DFT results

SnO monolayer supported on Tl (0001); r2SCAN+rVV10 with HSE06 band edges (remark: this method failed a lab check: a barrier's change between two contacts, against spectra); n-type Schottky barrier height: 1.41 eV; p-type Schottky barrier height: 2.57 eV
rhombohedral Ti5Al2C3 (0001) contact to trigonal BaMg2As2 (0001); r2SCAN+rVV10 with HSE06 band edges (remark: this method failed a lab check: a barrier's change between two metals on one substrate); n-type Schottky barrier height: 0.145 eV; p-type Schottky barrier height: 1.43 eV
cubic ZrC (100) contact to cubic BaSe (100); r2SCAN+rVV10 with HSE06 band edges (remark: this method failed a lab check: a barrier's change between two metals on one substrate); n-type Schottky barrier height: 1.12 eV; p-type Schottky barrier height: 1.54 eV
cubic TaIr3 (100) contact to t-ZrO2 (001); r2SCAN+rVV10 with HSE06 band edges (remark: this method failed a lab check: a barrier's change between two metals on one substrate); n-type Schottky barrier height: 1.57 eV; p-type Schottky barrier height: 4.13 eV
WC on InGaAs2(001); r2SCAN with HSE06 band edges (remark: this method failed a lab check: a barrier's change between two contacts on one III–V crystal; this method failed a lab check: a barrier's change between two nitrides or other such compounds on Si or Ge); n-type Schottky barrier height: -0.0968 eV; p-type Schottky barrier height: 0.616 eV
rutile-type RuO2 (110) contact to cubic BaSnO3 (100); r2SCAN+rVV10 with HSE06 band edges (remark: this method failed a lab check: a barrier's change between two metals on one substrate); n-type Schottky barrier height: 0.358 eV; p-type Schottky barrier height: 2.23 eV
face-centered cubic Au (111) contact to antifluorite Na2Te (111); r2SCAN+rVV10 with HSE06 band edges (remark: this method failed a lab check: a barrier's change between two metals on one substrate); n-type Schottky barrier height: 1.37 eV; p-type Schottky barrier height: 1.35 eV
Ru2Si/ZnS (110) interface; r2SCAN with HSE06 band edges (remark: this method failed a lab check: a barrier's change between two contacts on one III–V crystal; this method failed a lab check: a barrier's change between two nitrides or other such compounds on Si or Ge); n-type Schottky barrier height: 1.47 eV; p-type Schottky barrier height: 1.89 eV
CoSi/InAs (001) interface; r2SCAN with HSE06 band edges (remark: this method failed a lab check: a barrier's change between two contacts on one III–V crystal; this method failed a lab check: a barrier's change between two nitrides or other such compounds on Si or Ge); n-type Schottky barrier height: -0.321 eV; p-type Schottky barrier height: 0.571 eV
face-centered cubic Pt (111) contact to 4H SiC (11-20); r2SCAN+rVV10 with HSE06 band edges (remark: this method failed a lab check: a barrier's change between two metals on one substrate); n-type Schottky barrier height: 2.07 eV; p-type Schottky barrier height: 1.07 eV
Fm-3m Pt(110) on Cmc21 Ge2ON2(110); r2SCAN+rVV10 with HSE06 band edges (remark: this method failed a lab check: a barrier's change between two metals on one substrate); n-type Schottky barrier height: 2.22 eV; p-type Schottky barrier height: 2.24 eV
orthorhombic BaPd (010) contact to cubic NaF (100); r2SCAN+rVV10 with HSE06 band edges (remark: this method failed a lab check: a barrier's change between two metals on one substrate); n-type Schottky barrier height: 1.57 eV; p-type Schottky barrier height: 7.27 eV